{"compound": "MgLa3Al", "space_group": "Cmcm", "method": "PBEsol", "bulk elastic modulus [GPa]": 38}
{"compound": "In₄HfSn₂O₁₂", "space_group": "P1, triclinic", "method": "MACE-MPA-0 (machine-learned potential)", "bulk elastic modulus [GPa]": 168}
{"compound": "Zn₂SeTe", "space_group": "I4̄2m, tetragonal", "method": "Stillinger-Weber (force field)", "bulk elastic modulus [GPa]": 72}
{"compound": "SnAu₂SbBi₂", "space_group": "Cm, monoclinic", "method": "MACE-MPA-0 (machine-learned potential)", "bulk elastic modulus [GPa]": 51}
{"compound": "Cs₂Ca₂PAs", "space_group": "P4mm, tetragonal", "method": "SevenNet-l3i5 (machine-learned potential)", "bulk elastic modulus [GPa]": 15}
{"compound": "MgHf₂Ni₂", "space_group": "P4/mbm, tetragonal", "method": "PBEsol", "bulk elastic modulus [GPa]": 128}
{"compound": "RuSnPb", "space_group": "Ima2, orthorhombic", "method": "PBEsol", "bulk elastic modulus [GPa]": 120}
{"compound": "Mn2Ag2AsS6", "space_group": "C2/m", "method": "PET-OMat-S (machine-learned potential)", "remark": "not the ground state", "bulk elastic modulus [GPa]": 39}
{"compound": "CaPt₂AlSi", "space_group": "P4/nmm, tetragonal", "method": "PBEsol", "bulk elastic modulus [GPa]": 125}
{"compound": "SrMnNiAs₂", "space_group": "I4̄m2, tetragonal", "method": "PBEsol", "bulk elastic modulus [GPa]": 68}
{"compound": "Zr4ZnInC2", "space_group": "P-6m2", "method": "PBEsol", "bulk elastic modulus [GPa]": 122}
{"compound": "In₂Ga₂N₃As", "space_group": "Cm, monoclinic", "method": "r2SCAN", "bulk elastic modulus [GPa]": 111}
{"compound": "Sr₂UNiO₆", "space_group": "Fm3̄m, cubic", "method": "PBEsol", "bulk elastic modulus [GPa]": 138}
{"compound": "MoW₇N₈", "space_group": "Imm2, orthorhombic", "method": "PET-OMat-S (machine-learned potential)", "bulk elastic modulus [GPa]": 373}
{"compound": "Ti₅Cr₃N₈", "space_group": "P4mm, tetragonal", "method": "PBEsol", "bulk elastic modulus [GPa]": 283}
{"compound": "B₃AlNAs₂P", "space_group": "Amm2, orthorhombic", "method": "PBEsol", "bulk elastic modulus [GPa]": 146}